According to HSE06 hybrid DFT, a (001) slab of Sc3Se [Cmcm, No. 63] (12.7 Å thick layer) has a workfunction of 3.14 eV.

According to SevenNet-l3i5 (machine-learned potential), NaGeP [P6_3mc, No. 186] has a heat of formation of -0.30 eV per atom.

According to r2SCAN meta-GGA, the (11-20) surface of KTlCl2 [R3m] (6.5 Å film) has an electron affinity χ of 1.72 eV.

According to HISS, a neutral calcium vacancy in CaRuO4 [I4_1, No. 80] (24-atom supercell) has a calculated HOMO-LUMO gap of 0.139 eV, a net spin magnetization integrated over the cell of 0.000 Bohr magnetons and a maximum spin magnetic moment on a single atom of 0.980 Bohr magnetons.

According to DFT-LDA, Sc5Ir4Pd [P4/mmm, No. 123] (remark: doubtful: it includes the strain energy of another functional's geometry) has a heat of formation of -1.05 eV per atom.

According to MACE-MPA-0 (machine-learned potential), Sn5GeSe6 [C2/m, No. 12] has a cell volume per atom of 26.8 Å³/atom.

At the PET-OMAD-S (machine-learned potential) level, Mg2Sc2Cu [I4/mmm] (remark: without LO-TO splitting) shows a top zone-centre optical mode of 254 cm⁻¹.

According to DFT (PBEsol), a vanadium dopant on a titanium site in TiCu2 [Fd-3m, No. 227] (1 out of 8) has a N(E) within ~0.4 eV of E_F of 1.033 states/eV per atom, a spin polarization near E_F of 25.05 % and a maximum spin magnetic moment on a single atom of 2.292 Bohr magnetons.